First-principles data

Crystal & Symmetry & Theory & Volume per atom [Å^3/atom] \\
\hline
rhombohedral TaFeZn & R3̄m & DFT (r2SCAN) & 13.9 \\